Computed values

## orthorhombic dinickel silicide
vdW-DF3-opt2 results
bulk modulus: 199 GPa
measured: bulk modulus = 147 GPa (orthorhombic Pbnm, x-ray diffraction)